formula & symmetry & functional & result \\
\hline
HfGaSe₃ & P3̄m1 & r2SCAN+rVV10 & ρ_calc 6.47 g/cc; formation energy with respect to competing phases 2 meV atom⁻¹; E_coh 4.76 eV per atom \\
Bi₂Zr₃N₂ & R3̄m & DFT (r2SCAN) & ρ_calc 8.82 g/cc; formation energy with respect to competing phases 81 meV atom⁻¹; E_coh 5.65 eV per atom; density of states at the Fermi level 0.34 per eV per atom \\
Zr6Sn3C4 & P63/mmc & DFT (r2SCAN) & ρ_calc 7.10 g/cc; formation energy with respect to competing phases 39 meV atom⁻¹; E_coh 6.54 eV per atom; density of states at the Fermi level 0.27 per eV per atom \\
Sr₂NaSbO₄ & Pmn2₁ & DFT (r2SCAN) & ρ_calc 4.85 g/cc; formation energy with respect to competing phases 75 meV atom⁻¹; E_coh 4.65 eV per atom \\